Task: estimate the rev-vdW-DF2 result for the reaction CHCHO* → C2H2* + O* on Rh(111).
Answer: d(C–O) at the transition state for the bond being cleaved 1.97 Å, modulus of the imaginary harmonic frequency of the transition structure on a rigid slab 428 cm⁻¹, q$_{Bader}$(ads) at the TS -0.77 e and ZPE difference between transition state and initial state -0.08 eV

Task: estimate the r2SCAN with HSE06 band edges result for hydrogen substituting for nitrogen in alpha-Si$_3$N$_4$ (on the 2a site with 3 Si neighbours at a mean 1.73 Å) (remark: a charge may not be stable; the host's gap may be too narrow).
Answer: E(0/-1) - E$_{VBM}$ 4.26 eV, E$_{CBM}$ - E(0/-1) 1.87 eV, E(-1/-2) - E$_{VBM}$ 4.33 eV and E$_{CBM}$ - E(-1/-2) 1.80 eV